| Crystal | Space group | System | Method | Remark | Result |
|---|---|---|---|---|---|
| Al8SbAs7 | F-43m | iridium substitutional on aluminum (Ir_{Al}), ordered alloy, 16e site, first shell of 3 As and 1 Sb atoms, mean neighbour distance 2.49 Å | DFT-HSE06 | - | distance from the Ir atom to its nearest neighbour, As (charge -1) 2.41 Å; displacement of the Ir atom from the lattice site (charge -1) 0.22 Å |
| Sc(Me-amd)3 adsorbed on Al/Sc-terminated Al3Sc(111) precovered with 6.9 CH3 per nm² | - | 2.03 nm² cell, Me-amd: N,N'-dimethylacetamidinate | RPBE//rev-vdW-DF2 | a rough estimate, and no saddle; the path's top lies elsewhere | energy to press the molecule through the layer, relative to the gas 5.43 eV |
| isolated Os adatom on the clean (001) surface of tetragonal β-Mo2N-type W2N | - | - | RPBE | the same calculation in r2SCAN+rVV10 missed its lab check on metal adatoms; the adatom is metastable, as it's lower once it enters or rearranges the surface; the surface is metastable, as it has a lower form | adsorption energy from the free atom (negative if bound) -5.983 eV |
| interstitial oxygen near the interface between amorphous HfO2 and the underlying amorphous InGaZn4O7 | - | 5.1 Å from interface 2 in the amorphous InGaZn4O7 layer, with 2 Ga and 2 Zn nearest neighbors at charge 0 versus 2 Ga and 2 Zn at charge -2 | DFT-r2SCAN | one site in one model; shallow levels aren't counted; the defect moves or rebonds away from this site | stable charge with the Fermi level at the VBM of amorphous InGaZn4O7 0.00 e; stable charge with the Fermi level at the CBM of amorphous InGaZn4O7 -2 e |
| 4H-silicon carbide | - | molybdenum substitutional on silicon (Mo_{Si}), 4H polytype, charge 0, spin 1, on the quasi-cubic site of Si, about C3v symmetry, nucleus: Si with 4 C at 1.86 to 1.89 Å, 3.12 Å from the atom with the most spin, mean of 9 alike | DFT-HSE06 | the isotropic part lacks core polarization | isotropic ²⁹Si hyperfine coupling a -23.5 MHz; axial ²⁹Si hyperfine coupling b (A∥ = a + 2b) -1.49 MHz |
| Ce-doped Pbcn HfO2 (12.5 cat.% Ce) | - | epitaxially strained to the (111) plane of the polar phase at +2% biaxial strain, in its own lowest-energy orientation, single Hf28Ce4O64 SQS | DFT-PBEsol | not checked against measurements | energy relative to the polar Pca21 film 37.6 meV per formula unit |
| clean (10-10) surface of β-Si3N4 | - | Cl atom (bonded to Si) of intact adsorbed SiH2Cl2, at a coverage of 0.76/nm² | r2SCAN ΔSCF on r2SCAN+rVV10 geometries | its lab check passed, but had no case like this; at best metastable, as a reacted form is lower | core-level Cl 2p3/2 binding energy (from the vacuum level of the adsorbate-free surface, calibrated to one measured line) 206.30 eV |
| amorphous indium-zinc oxide (1:3 In:Zn) | - | Zn atom (bonded to 4 O; 3.81 Å from the defect) at an O vacancy (charge 0; the missing O was bonded to 1 In and 3 Zn; nearest metals Zn at 1.5 Å, Zn at 1.5 Å, In at 2.1 Å, Zn at 2.5 Å and Zn at 3.0 Å) | DFT-r2SCAN | such values missed their lab check; a learned potential made the glass; it may ionize in a larger cell | quadrupole coupling C_Q of ⁶⁷Zn -22.3 MHz; field-gradient asymmetry η 0.65 |
| bare monoclinic HfO2(001) | - | ordered monolayer of the carboxylic acid C7HF5O2 (R-COOH → RCOO* + H*, R = pentafluorophenyl, H* on a surface anion), 2.53 molecules per nm², 2 per cell | rev-vdW-DF2 | this kind of calculation missed its lab check; such tilts were far too large; includes a rearrangement of the surface | mean tilt of the tails from the surface normal 28.5 degrees |
| an O vacancy near the interface of Al2SiO5 on GaN(0001) | - | 1.1 Å into the amorphous Al2SiO5 from interface 2, the N face, (000-1), of GaN against Al2SiO5, total charge 0, reaction: among the atoms of the O vacancy + H2, a step that breaks Al-Si and H-H and forms Al-H, Al-H, Al-H, O-Si and Si-H | RPBE | one path at one site in one model; not checked against measurements | reaction energy (final less initial state) -0.08 eV |
| the reactant complex of the gas-phase protolysis Sn(CH3O)3Cl + CH3OH → Sn(CH3O)4 + HCl | - | singlet | r2SCAN-D4//ωB97X-D3(BJ) | not checked against measurements | enthalpy at 298 K relative to the separated reactants -51.6 kJ/mol |
| amorphous indium-zinc oxide (1:2 In:Zn) | - | Zn atom (bonded to 4 O; 3.67 Å from the defect) at an O vacancy (charge +2; the missing O was bonded to 4 Zn; nearest metals Zn at 2.0 Å, Zn at 2.4 Å, Zn at 2.8 Å, Zn at 2.8 Å and Zn at 3.1 Å) | DFT-r2SCAN | such values missed their lab check; a learned potential made the glass; includes a lasting rearrangement of the glass | quadrupole coupling C_Q of ⁶⁷Zn 21.2 MHz; field-gradient asymmetry η 0.40 |
| Ru single atom on a free-standing 1H-MoTe2 monolayer with a single O-for-Te substitution in the top Te layer | - | at the site with the largest binding energy | r2SCAN+rVV10 | - | height above the sheet's mid-plane -0.61 Å; Bader charge of Ru -0.28 e |
| pristine Cu2O(111) | - | F atom (bonded to Cu of the surface) of reacted HF (split into F (on Cu) and H (on O)), at a coverage of 0.81/nm² | HSE06 ΔSCF on r2SCAN+rVV10 geometries | its lab check passed, but had no case like this; another termination may be more stable; the surface is metastable, as it has a lower form; includes a rearrangement of the slab; other products may be lower | core-level F 1s binding energy (from the vacuum level of the adsorbate-free surface, calibrated to one measured line) 687.84 eV |
| GaAs (110) surface, bare before adsorption, with 17.7 × 10¹⁴ Cl atoms/cm² adsorbed | - | 1.35 nm² supercell | HSE06//r2SCAN+rVV10 | a rebuilt layer, which a real surface needn't reach; r2SCAN+rVV10 missed its lab check on level shifts | shift of the vacuum level from the unmodified surface (against the potential deep in the slab) 1.75 eV |
| zincblende gallium phosphide | - | rhenium substitutional on gallium (Re_{Ga}) | r2SCAN with HSE06 band edges | a charge may not be stable | lowest stable charge -2 e |
| reactant complex of the gas-phase ligand exchange NbH3Cp2 + Al(CH3)3 → NbH3(CH3)Cp + Al(CH3)2Cp | - | singlet spin state | PBE0-D3(BJ)//ωB97X-D3(BJ) | not checked against measurements | enthalpy at 298 K relative to the separated reactants -72.2 kJ/mol |
| clean RuAl(110) | - | ordered monolayer of the phosphonic acid C4H11O3P (R-PO(OH)2 → RPO3* + H2, R = butyl), 3.99 molecules/nm², 1 per cell | rev-vdW-DF2 | this kind of calculation missed its lab check; r2SCAN+rVV10's magnetism here may be an artefact | monolayer thickness (from the uncoated surface's top atom to the molecules', not counting H) 6.6 Å |
| polar orthorhombic (Pca21) HfO2 with Sc on 12.5% of the cation sites and compensating vacancies on 3.12% of the O sites | - | (111) film at 0% biaxial strain, one quasi-random Hf28Sc4O62 cell, uniform polarization reversal with the polar and spacer layers swapping roles | DFT (LDA) | not checked against measurements | switching barrier 59.2 meV per formula unit; energy of the reversed state relative to the start, with the dopants left in place 31.3 meV per formula unit; spontaneous polarization (half the charge switched along c) 47.3 μC/cm² |
| HZO | Pc | aluminum substitutional on hafnium complexed with a tantalum substitutional on hafnium (Al_{Hf}–Ta_{Hf}), polar orthorhombic phase, Hf and Zr in alternate (001) planes, charge +1, spin 1/2, about C1 symmetry, nucleus: O with 1 Al at 1.96 Å, 1 Hf at 2.05 Å and 1 Zr at 2.19 Å, 2.41 Å from the atom with the most spin | PBEsol on HSE06 geometries | - | isotropic ¹⁷O hyperfine coupling a -22.6 MHz; axial ¹⁷O hyperfine coupling b (A∥ = a + 2b) -33.1 MHz; quadrupole coupling eQVzz/h of ¹⁷O -2.51 MHz; net spin on the atom (in its Voronoi cell) 0.213 electrons |
| diamond cubic Si | Fd-3m | Bi on Si's site next to interstitial Cl, net spin 1 μB at charge +1 and 0 μB at charge 0 | DFT-r2SCAN | it has rearranged away from the named sites; one charge is never the lowest (negative U); the pair isn't bound at some charges; such energies were too low in their lab check | vertical emission energy if radiative (electron capture at charge +1) 0.44 eV; vertical photoionization energy (electron release from charge 0) 0.66 eV; vertical emission energy if radiative (hole capture at charge 0) 0.12 eV; vertical photoionization energy (hole release from charge +1) 0.33 eV |
| amorphous In-Ga-Zn oxide (In:Ga:Zn = 10:1:1) | - | O atom (bonded to 4 In at 2.12 to 2.48 Å), defect-free, quenched sample 6 | HSE06 on r2SCAN geometries | such values missed their lab check; a learned potential made the glass | quadrupole coupling C_Q of ¹⁷O 2.99 MHz |
| Ir diffusion along the Σ5(210)[001] STGB in fcc Rh | - | - | DFT-PBEsol | the same calculation in r2SCAN missed its lab check; may depend on the cell's width | activation energy in the easiest direction minus the bulk's -2.07 eV; activation energy in the easiest direction minus the bulk's, plus the segregation energy -2.09 eV |
| cobalt | Fm-3m | sheared along [-1-12] on (111), cell otherwise free to relax | DFT-PBEsol | past the first instability in PBEsol | stiffness of the softest long-wavelength acoustic wave (at 17.5% shear strain) -3.5 GPa; stiffness of the softest long-wavelength acoustic wave (at 21% shear strain) -18.8 GPa |